At the SCAN+rVV10 level, Ca1 In4 Ti2 (space group I4/mmm) shows a V/N of 21.7 Å³/atom. According to mTASK, AlGa3Sb2As2 (space group Amm2) has a hole effective mass (harmonic mean over directions) of 0.163 m_0. According to r2SCAN+rVV10, Sn substituting for Al in Mo5RuAgAl (space group Pmm2) (1 in 4) has a substitutional energy of 1.16 eV. According to LDA, Au1 Pd2 Pt9 (space group P4/mmm) has a DOS within ~0.4 eV of E_F of 1.507 states/eV per atom. At the r2SCAN level, Bi1 Ca1 I1 O2(100) (space group I4mm) (9.9 Å thick film) shows an IP of 4.31 eV. At the PBEsol+SOC level, Mn2 O6 Ti1(10-10) (space group P-31m) (4.1 Å thick film) (remark: not the ground state) shows a net magnetization of 0.67 μB per atom. According to HSEsol, the (110) surface of SrAuBi (space group F-43m) (12.5 Å film) (remark: doubtful: this k-mesh is coarse for a metal) has an EA of 3.40 eV. At the r2SCAN level, a neutral vacant nitrogen site (next to 2 In and 4 Sc) in Al1 In2 N6 Sc3 (space group P2/m) (24-atom supercell) shows an average outward relaxation of the first-neighbor shell around the defect of 0.003 Å and a largest displacement of a host atom of 0.201 Å. At the r2SCAN level, a neutral Te vacancy (site 1 of 2) in Sc6PTe3Se2 (space group C2/m) (36-atom cell) shows a DOS within ~0.4 eV of E_F of 0.497 states/eV per atom. At the HSEsol level, Mg1 Pb1 Se3 Sn1 (space group P3m1) shows a calculated band gap E_g of 0.48 eV. At the PBEsol level, Au5 Ta1 (space group Amm2) shows a Θ_D (elastic) of 194.9 K. At the LDA level, gold at the zinc position in B2 YbZn (1 of 16 replaced) (remark: doubtful) shows a DOS within ~0.4 eV of E_F of 0.526 states/eV per atom. According to MACE-MPA-0+D3(BJ) (machine-learned potential), As1 Ga2 In3 Sb4 (space group Cm) has a B_0 of 49 GPa. At the HSEsol level, a two-dimensional crystal of Hf1 S6 Sn1 V1 (space group Cm) (thickness of 2 layers) (remark: doubtful) shows an IP of 6.95 eV. At the HSE06+D3 level, a two-dimensional crystal of diphosphorus trisulfide (space group Pmn2_1) (thickness of 3 layers) shows a calculated band gap E_g of 3.42 eV. According to r2SCAN+SOC, ordered In0.6Ga0.4Sb(100) (space group I-4m2) (9.0 Å thick film) (remark: doubtful: it includes the strain energy of another functional's geometry) has a surface energy γ of 0.47 J/m².